Formula; Symmetry; System; Theory; Bulk modulus [GPa]; measured
Co2Pt2Ni3Al7; P4/mmm; on the lattice of Ir2Pt2Ni3Al7; r2SCAN; 151; -
CuCd₂InSe₄; I-42m, No. 121; -; PET-OMAD-S+D3(BJ) (machine-learned potential); 61; -
Co₅GaAl₄; P4/mmm, No. 123; -; r2SCAN; 200; -
Nb₈Mn; I4/mmm, No. 139; -; PBEsol; 191; -
Ta₂Cr₂AlC₃; P6₃/mmc, No. 194; -; MACE-MPA-0 (machine-learned potential); 213; -
MgZnGa; P63/mmc; -; HSE06; 57; -
TaMnPtRh; I-4m2, No. 119; -; PET-OMat-S (machine-learned potential); 173; -
Fe₅Ga; P4/mmm, No. 123; -; r2SCAN; 158; -
Ba₂TiPbO₆; P4/mmm, No. 123; -; MACE-MPA-0 (machine-learned potential); 123; -
LuCu₄; I4/m, No. 87; -; PBEsol; 117; -
PdNi₅; P-62m, No. 189; -; PBEsol; 220; -
Ba₅Hg; C2/m, No. 12; -; PBEsol; 11; -
AlB2-type VB₂; -; -; PET-OMat-S (machine-learned potential); 275; bulk modulus = 322 GPa
Li2SiSeO6; R3; -; PBE0+SOC; 106; -
Cu₄InSn₂Sb; Pmm2, No. 25; -; PBEsol; 89; -
NaAgF2; Pmma; -; SevenNet-0 (machine-learned potential); 43; -
Ni₂AuAl₅; P2, No. 3; -; EAM (force field); 101; -
K₂GaH₅; P4/mmm, No. 123; -; PBEsol; 22; -
Cd₄Hg₄Se₇Te; Pmm2, No. 25; -; Stillinger-Weber (force field); 51; -
KSnS₂; R-3m, No. 166; -; PBEsol; 40; -
VHg₅Ag₂; I4/mmm, No. 139; -; PET-OMat-S (machine-learned potential); 57; -
LaPd₆Bi; P4/mmm, No. 123; -; MACE-MPA-0 (machine-learned potential); 118; -
MoRuCoAl; Pmmm, No. 47; -; PET-OMat-S (machine-learned potential); 211; -
NbMo₂C₂; R-3m, No. 166; -; SevenNet-l3i5 (machine-learned potential); 274; -